Crystal & Space group & System & Method & Remark & Result \\
\hline
Au2Ta & P63/mmc, hexagonal & - & r²SCAN & - & average DOS within approximately ±0.2 eV of the Fermi level 0.618 states/eV per atom \\
AgBiSSe & P3m1, trigonal & on the lattice of YAgSeS & HSE06 & without LO-TO splitting & highest-frequency Γ mode without LO–TO splitting 312 cm-1 \\